Calculated properties

Q: What does HSE06 ΔSCF on r2SCAN geometries give for a Zn atom (with a share of the trapped electrons; neighbours O at 2.07, 2.09 and 2.11 Å; nearest metal Zn at 2.79 Å; 1.62 Å from the defect) at an O vacancy (charge 0; the missing O was bonded to 1 In and 3 Zn; nearest metals Zn at 1.6 Å, In at 1.7 Å, Zn at 1.8 Å, Zn at 2.8 Å and Zn at 3.3 Å) in amorphous InGaZnO4 (remark: not checked against measurements; a learned potential made the glass; includes a lasting rearrangement of the glass)?
A: The XPS chemical shift ΔEb of the Zn 2p level relative to its mean in the defect-free film is 0.29 eV.

Q: What does HSE06 ΔSCF on r2SCAN geometries give for a Zn atom (neighbours O at 1.92, 1.96 and 1.98 Å; H at 1.74 Å; nearest metal Zn at 2.80 Å; 1.74 Å from the defect) at an O vacancy holding one H (charge +1; as H on metal; the missing O was bonded to 4 Zn; nearest metals Zn at 2.0 Å, Zn at 2.0 Å, Zn at 2.0 Å, Zn at 3.0 Å and Zn at 3.4 Å) in amorphous 1:1:4 indium-gallium-zinc oxide (remark: not checked against measurements; a learned potential made the glass; without the cell's charged background, about 0.2 eV higher per unit of positive charge)?
A: The XPS chemical shift ΔEb of the Zn 2p level relative to its mean in the defect-free film is 0.33 eV.